We ran DFT-LDA on VNbO4 (space group I-4m2) and found that its net moment is 0.30 μB per atom.
We ran GGA-PBE on CeAu4Si2 (space group Cmmm) (-3% biaxial strain in the (100) plane) and found that its net moment is 0.09 μB per atom.
When MnZn3 (space group Pm-3m) is calculated with DFT-LDA, the net moment is 0.44 μB per atom.
When Cs2Mn3CoF12 (space group R-3m) is calculated with PBE+U, the net moment is 0.56 μB per atom.
We ran GGA-PBE on L12 Fe3Ni and found that its net moment is 1.49 μB per atom.
We ran GGA-PBEsol on Co2NiCu2Al5 (space group P4mm) (+0.75% biaxial strain in the (001) plane) and found that its net moment is 0.07 μB per atom.
When Fe2CoNi (space group P4/mmm) (-0.5% uniaxial strain along [001]) is calculated with GGA-PBEsol, the net moment is 1.92 μB per atom.
We ran SCAN on PrHg2 (space group P6/mmm) (remark: not the ground state; doubtful: it relaxed to a cell whose proportions differ from the given one's by over 8%) and found that its net moment is 0.84 μB per atom.
When TiVO4 (space group Pnc2) (-3% uniaxial strain along [001], other dimensions held) is calculated with GGA-PBEsol, the net moment is 0.17 μB per atom.
We ran PBE+U on Cu2BiMn3O8 (space group P31c) and found that its net moment is 0.71 μB per atom.
We ran PBE+U on PbFe2F8 (space group I422) and found that its net moment is 0.00 μB per atom.
When Ca2Fe2OS2F2 (space group I4/mmm) is calculated with PW91, the net moment is 0.68 μB per atom.
When FePtCo6 (space group P4/mmm) is calculated with BLYP, the net moment is 1.60 μB per atom.
When FeNiB2 (space group Amm2) (+2% uniaxial strain along [010], other dimensions held) is calculated with r²SCAN, the net moment is 0.37 μB per atom.
We ran TPSS on NiGa2S4 (space group C2/m) (+0.5% uniaxial strain along [010]) and found that its net moment is 0.00 μB per atom.
We ran GGA-PBEsol on K3NaCrCl6 (space group R-3m) (at 8 GPa) and found that its net moment is 0.36 μB per atom.